Calculated properties

Calculations on a neutral hydrogen interstitial defect (H$_\text{i}$) in lanthanum yttrium selenide (LaY$_4$Se$_5$) (R$\bar{3}$m) (30-atom cell, from the pure elements) with MACE-MPA-0 (machine-learned potential) yield a ΔE$_f$ of -0.25 eV.